Task: estimate the PBEsol ΔSCF on r²SCAN+rVV10 geometries result for a surface Rh atom (bonded to 9 Rh, and to In of the adsorbate; level with the adsorbate-free surface's top heavy atom; one of 3 alike) beside reacted InMe3 (split into CH3In (on Rh) and 2 × CH3 (on Rh)) on bare Rh(111) (coverage 1.01 per nm²) (remark: its lab check passed, but had no case like this; other products may be lower).
Answer: Rh 3d5/2 XPS peak position on a Fermi-referenced binding-energy scale calibrated with one measured line 306.83 eV and ΔBE(Rh 3d5/2) vs. the substrate peak -0.39 eV